Simulation summary

gas-phase ion-pair formation e⁻ + MoO2Cl2(NMe3) → MoO2Cl(NMe3)⁺ + Cl⁻ + e⁻ by r²SCAN-D4//ωB97X-D3(BJ) (remark: not checked against measurements) => thermochemical threshold at 0 K 6.77 eV
gas-phase dissociative electron attachment e⁻ + SnCl2(OMe) → SnCl2⁻ + OCH3 by r²SCAN-D4//ωB97X-D3(BJ) (remark: not checked against measurements) => thermochemical threshold at 0 K -0.33 eV
gas-phase dissociative ionization e⁻ + ZnEt(NH2) → ZnEt⁺ + NH2 + 2 e⁻ by ωB97M-V//ωB97X-D3(BJ) (remark: not checked against measurements) => thermochemical threshold at 0 K 10.57 eV
gas-phase dissociative electron attachment e⁻ + SiCl2(OtBu) → SiCl(OtBu)⁻ + Cl by PBE0-D3(BJ)//ωB97X-D3(BJ) (remark: not checked against measurements) => thermochemical threshold at 0 K 2.39 eV